First-principles data

| Formula | Space group | Case | Method | Remark | Result |
|---|---|---|---|---|---|
| amorphous-phase InGaZnO4 | - | In atom (neighbours O at 2.09, 2.13, 2.17 and 2.20 Å; nearest metal In at 3.14 Å; 2.19 Å from the defect) with the most spin in its sphere at an O vacancy (charge +1; the missing O was bonded to 2 In, 1 Ga and 1 Zn; nearest metals In at 2.1 Å, In at 2.2 Å, Ga at 2.4 Å, Zn at 2.5 Å and In at 3.2 Å) | HSE06 on r2SCAN geometries | a learned potential made the glass; this form is never the stable one in HSE06 | Ns↑ − Ns↓ in the atom's PAW sphere 0.095 electrons; l = 1 projected spin population in the atom's PAW augmentation sphere 0.048 electrons; d-projected spin population within the atomic PAW sphere 0.011 electrons |
| Be/Zr co-substituted wurtzite GaN with cation-site fractions of 16.7% Be and 16.7% Zr | - | stress-free, one quasi-random Ga32Be8Zr8N48 cell, single domain | PBEsol | not checked against measurements | piezoelectric stress constant e33 2.09 C m⁻²; piezoelectric stress constant e31 -0.61 C m⁻²; piezoelectric stress constant e15 -0.22 C m⁻²; effective e31 of a clamped film -1.53 C m⁻² |
| 3C-silicon carbide | - | aluminum substitutional on carbon (Al_{C}), charge +1, 2 unpaired electrons, no free-carrier scattering, 1e20 defects/cm³ | HSE06 (partly with r2SCAN force constants) + T-matrix and Boltzmann transport | the same calculation in r2SCAN missed its lab check on dopants that give free carriers; the defect's scattering is probably a little low; leaves out scattering by the defect's spin or reorientation; rough, as its electronic state depends on the k-points | ⟨τph-def⁻¹⟩ at 2 THz (IFC perturbation only) 0.76 ns⁻¹; ⟨τph-def⁻¹⟩ at 3 THz (IFC perturbation only) 4.9 ns⁻¹; ⟨τph-def⁻¹⟩ at 4 THz (IFC perturbation only) 24 ns⁻¹; ⟨τph-def⁻¹⟩ at 6 THz (IFC perturbation only) 390 ns⁻¹; ⟨τph-def⁻¹⟩ at 8 THz (IFC perturbation only) 250 ns⁻¹; ⟨τph-def⁻¹⟩ at 12 THz (IFC perturbation only) 140 ns⁻¹ |
| Na/In co-substituted wurtzite ZnO with cation-site fractions of 8.33% Na and 8.33% In | - | stress-free, one quasi-random Zn40Na4In4O48 cell | HSE06 | not checked against measurements | kt2 (electromechanical coupling) 9.1 % |
| gaseous InCl2(OCH2CF3)⁺ | - | doublet, cation of: dichloro(2,2,2-trifluoroethoxo)indium | ωB97X-D3(BJ) | - | distance from central In to ligand Cl 2.228 Å; interatomic distance d(In-O) 2.317 Å; θ_Cl-In-Cl 158 °; smallest Cl–In–O bond angle 98 °; maximum Cl–In–O valence angle 102 ° |
| aqueous conversion of [Ni(C6H5O3)(H2O)4]⁺ (octahedral, triplet, ligand bound by 1 carbonyl O and 1 phenolic O) to [Ni(C6H5O3)(H2O)5]⁺ (octahedral, triplet, ligand bound by 1 carbonyl O) | - | balanced by liquid water; ligand, in any protonation state: maltolate | r2SCAN-D4/SMD//B3LYP-D4 with no outer waters | not checked against measurements | ΔG°(25 °C) 28.8 kJ/mol |
| a-InGaO (In:Ga = 3:1) | - | O atom (bonded to 4 In at 2.14 to 2.35 Å), defect-free, quenched sample 1 | HSE06 on r2SCAN geometries | such values missed their lab check; a learned potential made the glass | C_Q (e²qQ/h) of ¹⁷O -2.11 MHz |
| amorphous HfO2 with 6.7 OH/nm² | - | reaction [C2H5S]* + Hf(NMe2)4 → NMe2* + [C2H5S]Hf(NMe2)3 (Hf(NMe2)4 = tetrakis(dimethylamido)hafnium) at a full inhibitor layer of ethanethiol (bound by EtSH + OH* → C2H5S* + H2O; 3.3 per nm²), less one molecule per cell,, 1.19 nm² cell | optB88-vdW//r2SCAN+rVV10 | not checked against measurements; an unconfirmed saddle; one patch of a glass that a learned potential made | transition-state energy relative to the separated reactants -0.82 eV; ΔE‡ (from the adsorbed state) 0.67 eV |
| Si at the [-111] Σ13 (431) symmetric tilt grain boundary in bcc Mo | - | one solute atom per 1.01 nm² | PBEsol | only its sign in r2SCAN was checked against measurements | Rice-Wang change in work of separation per solute atom, solute at its most stable site on either fracture surface (negative if embrittling) -0.72 eV |
| beta-gallium oxide | - | sodium substitutional on gallium (Na_{Ga}), on the 4i site with 6 O neighbours at a mean 1.99 Å | DD-RSH-CAM | - | E_ZPL (electron capture, initial charge -1) 2.93 eV; Franck–Condon relaxation energy on electron trapping by the -1 charge state 1.46 eV; average phonon energy ⟨ħω⟩ for electron trapping at a defect of charge -1 53 meV; lower bound on the Huang–Rhys factor S for electron capture in charge state -1 27.6; classical barrier for electron capture by multiphonon emission at a center of charge -1 0.37 eV; free-to-bound emission peak (radiative electron capture, initial q = -1) 1.48 eV |
| α-alumina | R-3c | silicon-carbon pair (Si_{Al}–C_{O}), charge -3, C1 symmetry, local vibrational mode: the highest of 2, shared by the defect's C and Si | r2SCAN | - | fraction of the mode's kinetic energy localized on the defect's C atom 0.76; fraction of the mode's kinetic energy localized on the defect's Si atom 0.18; tilt of the defect C atom's oscillation direction away from the c-axis 64 ° |
| free-standing monolayer 1H-MoS2 with one Re_Mo substitutional defect and one adsorbed Ti atom | - | - | rev-vdW-DF2 on r2SCAN+rVV10 geometries | not checked against measurements | permeation barrier across the sheet, referenced to the landing site 1.58 eV |
| polar orthorhombic (Pca21) HfO2 with Zr on 25% of the cation sites, with the dopants filling adjacent cation planes in turn, normal to the polar phase's c axis | - | stress-free, Hf24Zr8O64 cell, uniform polarization reversal with oxygen crossing the cation planes, through Pbcm | LDA | not checked against measurements | ferroelectric switching barrier 157.4 meV per formula unit; energy difference between the reversed and initial states at fixed dopant positions 0.0 meV per formula unit; Ps = ΔP/2 along the c axis 67.1 μC/cm² |
| near-interface Al_Si defect on a Si DB site (three N neighbors) in the SiO2/Si3N4 stack | - | 2.0 Å into the amorphous Si3N4 from interface 1 | HSE06 | one site in one model | spin-only total magnetic moment of the supercell, charge state +1 1 μ_B; length of the shortest bond formed by the Al atom, with N, charge state +1 1.781 Å; IAO atomic charge of Al for the defect in charge state +1 1.16 e; peak single-atom spin from Hirshfeld population analysis, on N, in the +1 charge state 0.58 μ_B |
| L10 silver antimony telluride | - | r2SCAN structure | PBEsol | without dispersion, so weakly bound layers or chains may lie too far apart; the lattice has imaginary phonons at 295 K in one or more functionals | vF (Fermi-surface average) 8.69 ×10⁵ m/s |
| interstitial H atom in the vicinity of the a-Hf0.5Zr0.5O2/a-SiO2 interface | - | 0.1 Å into the amorphous Hf0.5Zr0.5O2 from interface 1, bonded to 1 O at charge +1, bonded to 1 Hf at charge -1 | HSE06 | one site in one model; one charge is only metastable; its depth differs with its charge; this method missed its lab check | (+1/0) charge transition level above the VBM of amorphous Hf0.5Zr0.5O2 5.45 eV; trap level (+1/0) below EC of a-Hf0.5Zr0.5O2 -0.14 eV; (+1/0) charge transition level above the VBM of amorphous SiO2 6.23 eV; trap level (+1/0) below EC of a-SiO2 1.25 eV |